Compound & Symmetry & Method & Cell volume per atom [Å³/atom] \\
\hline
AgMgVF6 & Imma & PBE & 15.7 \\
Sc$_{3}$V$_{2}$F$_{15}$ & Pm, #6 & r2SCAN+U & 16.2 \\
TaWC$_{2}$ & P6$_{3}$/mmc, #194 & r2SCAN & 10.8 \\
Cs$_{2}$SrI$_{2}$Cl$_{2}$ & I4/mmm, #139 & r2SCAN+rVV10 & 43.1 \\
LiCuIn2Se4 & I-4 & r2SCAN & 25.3 \\
LaOsIrSi2 & I-4m2 & PBE & 17.9 \\
HfNbSnB & P63mc & PBE & 17.6 \\
CoMoCl$_{5}$ & C2/m, #12 & r2SCAN+U & 24.5 \\
KMg4BiP2 & R-3m & r2SCAN+rVV10 & 25.8 \\
NaMgCl3 & R-3 & r2SCAN & 22.8 \\
Ag$_{2}$NiSnS$_{4}$ & I-42m, #121 & r2SCAN & 22.2 \\
CsCuHfTe$_{3}$ & Cmcm, #63 & PBE & 33.1 \\